First-principles data

gaseous SiH2(PMe3), name: dihydrido(trimethylphosphine)silicon by PBE0-D3(BJ)//ωB97X-D3(BJ) (remark: not checked against measurements; the ion is at best metastable; a dipole-bound anion wouldn't show in this basis) → EA_ad (anion is a loosely bound fragment complex) -0.40 eV
gaseous WF4(NHMe2), name: (dimethylamine)tetrafluorotungsten by ωB97M-V//ωB97X-D3(BJ) (remark: not checked against measurements; a ground state's spin is unsure) → EA_ad (anion is a loosely bound fragment complex) 0.93 eV
gaseous CS2, name: carbon disulfide by ωB97M-V//ωB97X-D3(BJ) (remark: not checked against measurements) → electron affinity (adiabatic) 0.43 eV, anion VDE 1.31 eV
gaseous AlH2(NEtMe), name: (ethylmethylamido)dihydridoaluminium by r2SCAN-D4//ωB97X-D3(BJ) (remark: not checked against measurements; the ion is at best metastable) → electron affinity (adiabatic) 0.14 eV, anion VDE 0.72 eV
gaseous ZnEt(NEt2), name: (diethylamido)(ethyl)zinc by B2GP-PLYP-D3(BJ)//ωB97X-D3(BJ) (remark: not checked against measurements; the ion is at best metastable) → electron affinity (adiabatic) -0.43 eV, anion VDE 0.60 eV
gaseous C6H5Cl, name: chlorobenzene by CCSD(T)//ωB97X-D3(BJ) (remark: not checked against measurements; the ion is at best metastable) → EA (adiabatic, highly elongated anion geometry) -0.34 eV, vertical electron detachment energy of the strongly stretched anion 2.27 eV
gaseous MoO2Me, name: methyldioxomolybdenum by ωB97M-V//ωB97X-D3(BJ) (remark: not checked against measurements; a ground state's spin is unsure) → electron affinity (adiabatic) 1.99 eV, anion VDE 2.58 eV
gaseous Nb(O)H, name: hydridooxoniobium by PBE0-D3(BJ)//ωB97X-D3(BJ) (remark: not checked against measurements; a ground state's spin is unsure) → electron affinity (adiabatic) 1.09 eV, anion VDE 1.26 eV
gaseous HfCp(NH2)3, name: triamido(cyclopentadienyl)hafnium by PBE0-D3(BJ)//ωB97X-D3(BJ) (remark: not checked against measurements; the ion is at best metastable) → electron affinity (adiabatic) -0.79 eV, anion VDE 0.37 eV
gaseous Fe(C4H6)(CO)3, name: (butadiene)tricarbonyliron by B2GP-PLYP-D3(BJ)//ωB97X-D3(BJ) (remark: not checked against measurements; the double hybrid and the other functionals disagree; spin-contaminated) → adiabatic electron affinity EA_ad (anion undergoes rearrangement) -0.55 eV, E(neutral) − E(anion) at the rearranged anion geometry 1.77 eV
gaseous TiFCl, name: chlorofluorotitanium by PBE0-D3(BJ)//ωB97X-D3(BJ) (remark: not checked against measurements; a ground state's spin is unsure) → electron affinity (adiabatic) 1.01 eV, anion VDE 1.11 eV
gaseous TiClBr, name: bromochlorotitanium by PBE0-D3(BJ)//ωB97X-D3(BJ) (remark: not checked against measurements; a ground state's spin is unsure; the ion may have a lower form) → electron affinity (adiabatic) 1.42 eV, anion VDE 1.64 eV